Computed values

thermal Ir ALD on Ir(111) using (MeCp)Ir(CHD) followed by CH3CH(CH3)OH (doses: 10 Pa for 2 s then 100 Pa for 10 s, with 5 s purges, chd: 1,3-cyclohexadiene) was studied in a mean-field microkinetic model on RPBE//rev-vdW-DF2 (worse than guessing on published processes) (remark: this model missed its lab check; the model has no sink for the precursor's carbon, so any that stays limits growth; no growth of Ir; that may be false, as this functional puts deposition too far uphill), where its net growth per cycle (GPC) of Ir at 100 °C equals 0.00 atoms/nm², its net growth per cycle (GPC) of Ir at 200 °C equals 0.00 atoms/nm², its net growth per cycle (GPC) of Ir at 300 °C equals 0.00 atoms/nm² and its net growth per cycle (GPC) of Ir at 400 °C equals 0.00 atoms/nm². IrSi growth on Si-terminated IrSi(011) (unit cell with b < a < c) by thermal ALD with Ir(CH2CHCH2)(CO)3 dosed first and SiH3Cl second (doses: 10 Pa for 2 s then 100 Pa for 10 s, with 5 s purges) was studied in a mean-field microkinetic model on RPBE//rev-vdW-DF2 (worse than guessing on published processes) (remark: this model missed its lab check; growth from the precursor alone may be false; the model has no sink for the precursor's carbon, so any that stays limits growth; some by-products' volatility is assumed; no growth of IrSi, with solid C favoured; that may be false, as this functional puts deposition too far uphill; not yet steady), where its net growth per cycle (GPC) of Ir at 100 °C equals 0.00 atoms/nm², its net growth per cycle (GPC) of Si at 100 °C equals 0.00 atoms/nm², its net growth per cycle (GPC) of Ir at 200 °C equals 0.045 atoms/nm² and its net growth per cycle (GPC) of Si at 200 °C equals 0.00 atoms/nm².